## hexagonal NbW3Se8 (P-6m2, No. 187), +3% biaxial strain in the (0001) plane
r2SCAN+rVV10 results
density of states within about 0.4 eV of the Fermi energy: 0.217 states/eV per atom
E_strain: 25.71 meV per atom
direction-averaged in-plane stress σip (positive for tension): 6.230 GPa